Computed values

[rev-vdW-DF2] surface reaction HCHO* → HCO* + H* over Ru(0001) in the presence of 2.5 adsorbed acac groups per nm², 1.59 nm² cell, acac: acetylacetonate (remark: this method missed its lab check on clean surfaces' barriers; any barrier to entering the layer is left out): transition-state energy relative to the gas-phase reactant = -0.95 eV
[r²SCAN on r²SCAN+rVV10 geometries] am-HfO2 with a surface OH concentration of 6.7 per nm², surface O atom (bonded to 2 Hf, and to Si of the adsorbate; 1.3 Å below the adsorbate-free surface's top heavy atom) beside reacted SiH2 (turned into H3OSi (with OH from the slab, on O)), 0.84 nm⁻² coverage (remark: one small patch, and a learned potential made the glass; other products may be lower): atoms-in-molecules (AIM) charge on O in the ground state = -1.52 e, Bader charge of O with the core hole (hole charge included) = -0.90 e